DFT results

Compound; System; Method; Remark; Calculated VBM–CBM gap [eV]
rutile-structured TiO2 with Sb-for-Ti substitutions and Ti vacancies (4 and 1, respectively, per 16 f.u.); most stable ordering identified (C2/m), optimized at zero stress; DD-PBE0 on r2SCAN+rVV10 geometries; "not checked against measurements; the rutile cell can't hold a distortion that may lower it"; 3.47